Computed values

[optB88-vdW] SnSe2, sheet, keeping the ZrSe2 lattice (remark: without LO-TO splitting): ω_max(Γ) = 257 cm^-1
[r2SCAN meta-GGA] L10 NiCu (remark: without LO-TO splitting): ω_max(Γ) = 286 cm^-1